Simulation summary

Q: What does DFT (PBEsol) give for a neutral Rh antisite on the Mg site in PdRh$_2$MgB in #123 (relative to the pure elements, supercell of 30 atoms)?
A: The E$_{form}$ is 2.6 eV.

Q: What does SOGGA give for a neutral Sn-on-Se antisite (next to 1 Ca and 5 Sn) in CaSn3Se4 in Cmmm (32-atom cell, from the pure elements)?
A: The E$_{form}$ is 2.1 eV.

Q: What does PET-OMat-S (machine-learned potential) give for a neutral vacant In site in InAgZr$_6$ in #200 (relative to the pure elements, supercell of 32 atoms)?
A: The E$_{form}$ is 3.3 eV.

Task: estimate the HSE06 hybrid DFT result for a neutral Sb-on-Ga antisite (site 3 of 6) in Ga6PAs4Sb in Pmm2 (24-atom cell, from the pure elements) (remark: doubtful: it includes the strain energy of another functional's geometry).
Answer: E$_{form}$ 2.8 eV

Q: What does r2SCAN meta-GGA give for neutral interstitial Pt in Al$_2$PtHf$_2$ in #127 (relative to the pure elements, supercell of 40 atoms)?
A: The E$_{form}$ is -1.4 eV.

Task: estimate the r2SCAN meta-GGA result for a neutral interstitial Ar atom in InPd$_2$Sr in #194 (relative to the pure elements, supercell of 32 atoms).
Answer: E$_{form}$ 2.4 eV

Task: estimate the HSE06 hybrid DFT result for a neutral Cs vacancy in Cs2LuAgCl6 in Fm-3m (40-atom cell, from the pure elements) (remark: doubtful: it includes the strain energy of another functional's geometry).
Answer: E$_{form}$ 5.7 eV

Q: What does HSE06 hybrid DFT give for a neutral Na vacancy in Na2Li2HfO4 in C2/m (27-atom cell, from the pure elements) (remark: doubtful: it includes the strain energy of another functional's geometry)?
A: The E$_{form}$ is 4.2 eV.

Q: What does BLYP give for a neutral vacant Hf site (15-fold site) in PtHf$_{10}$Sb$_5$ in #5 (relative to the pure elements, supercell of 32 atoms) (remark: doubtful: it includes the strain energy of another functional's geometry)?
A: The E$_{form}$ is 0.8 eV.

Q: What does PET-OMat-S (machine-learned potential) give for a neutral vacant Te site (site 5 of 5) in a sheet of Sb$_4$STe$_5$ (relative to the pure elements, supercell of 20 atoms)?
A: The E$_{form}$ is 1.2 eV.

Q: What does SevenNet-0 (machine-learned potential) give for a neutral Te antisite on the B site in Hf$_2$BTe in #166 (relative to the pure elements, supercell of 28 atoms)?
A: The E$_{form}$ is 0.4 eV.

Task: estimate the HSE06 hybrid DFT result for a neutral Hf antisite on the Zr site in ZrHf$_4$N$_4$ in #87 (relative to the pure elements, supercell of 36 atoms) (remark: doubtful: it includes the strain energy of another functional's geometry).
Answer: E$_{form}$ 0.3 eV

Task: estimate the HSE06+D3(BJ) result for a neutral vacant Hf site (site 2 of 4) in TaHf$_4$SSe$_9$ in #1 (relative to the pure elements, supercell of 30 atoms) (remark: doubtful: it includes the strain energy of another functional's geometry).
Answer: E$_{form}$ 6.1 eV

Task: estimate the r2SCAN+rVV10 result for a neutral Ag vacancy in Mg3Pd2Ag3 in P-62m (24-atom cell, from the pure elements).
Answer: E$_{form}$ 1.0 eV

Task: estimate the optB88-vdW result for a neutral vacant Ga site in Al$_5$GaAs$_2$Sb$_4$ in #156 (relative to the pure elements, supercell of 48 atoms) (remark: doubtful: it includes the strain energy of another functional's geometry).
Answer: E$_{form}$ 1.5 eV

Task: estimate the PET-OMat-S (machine-learned potential) result for a neutral Fe antisite on the Mn site (4-fold site) in Mn$_2$FeS$_4$ in #8 (relative to the pure elements, supercell of 28 atoms) (remark: doubtful).
Answer: E$_{form}$ 0.5 eV